{"formula": "Ni5O8", "sg": "R-3m, rhombohedral", "case": "element: Li", "xc": "r2SCAN+U", "average voltage V_ave on Li uptake [V]": 4.00, "specific capacity Q at full Li insertion [mAh/g]": 63}
{"formula": "CaCoMnO5", "sg": "P-1", "case": "element: Li", "xc": "r2SCAN+U", "average voltage V_ave on Li uptake [V]": 3.57, "specific capacity Q at full Li insertion [mAh/g]": 56}
{"formula": "NiNbO4", "sg": "C2/m, monoclinic", "case": "element: Li", "xc": "r2SCAN+U", "average voltage V_ave on Li uptake [V]": 3.97, "specific capacity Q at full Li insertion [mAh/g]": 61}
{"formula": "GdCu3O6", "sg": "C2/m", "case": "element: Li", "xc": "r²SCAN", "average voltage V_ave on Li uptake [V]": 3.84, "specific capacity Q at full Li insertion [mAh/g]": 59}
{"formula": "V2F9", "sg": "P1, triclinic", "case": "element: Li", "xc": "r2SCAN+U", "average voltage V_ave on Li uptake [V]": 5.27, "specific capacity Q at full Li insertion [mAh/g]": 96}
{"formula": "CrO(AsO4)", "sg": "Cc, monoclinic", "case": "element: Li", "xc": "r2SCAN+U", "average voltage V_ave on Li uptake [V]": 3.44, "specific capacity Q at full Li insertion [mAh/g]": 125}
{"formula": "MnGeF8", "sg": "Imm2, orthorhombic", "case": "element: Li", "xc": "r2SCAN+U", "average voltage V_ave on Li uptake [V]": 5.85, "specific capacity Q at full Li insertion [mAh/g]": 94}
{"formula": "rutile chromium dioxide", "case": "element: Li", "xc": "r2SCAN+U", "average voltage V_ave on Li uptake [V]": 3.00, "specific capacity Q at full Li insertion [mAh/g]": 295}
{"formula": "Fe2Cr3O12", "sg": "Pbcn, orthorhombic", "case": "element: Li", "xc": "r2SCAN+U", "average voltage V_ave on Li uptake [V]": 3.36, "specific capacity Q at full Li insertion [mAh/g]": 15}